First-principles data

Ga2SbSe4 in P4/nnc was studied in r²SCAN+rVV10, where its κph,a (300 K, r2SCAN BTE) equals 1.88 W m-1 K-1, its lattice thermal cond. κ_latt ∥ b (T = 300 K, r2SCAN, Boltzmann eq.) equals 1.88 W m-1 K-1, its lattice thermal conductivity along the c axis at room temperature (BTE, r2SCAN) equals 3.87 W m-1 K-1, its thermal-conductivity-weighted median phonon mean free path at room temperature from r2SCAN BTE calculations equals 61.6 nm, its average LTC at room temperature excluding isotope scattering, from r2SCAN Boltzmann transport calculations equals 2.60 W m-1 K-1 and its four-phonon scattering fraction for heat-carrying modes at room temperature from the Boltzmann transport equation with r2SCAN equals 6.6 %. The (321) surface of Ta3Al in Pm-3n was studied in r2SCAN, where its surface energy γ equals 2.44 J m⁻².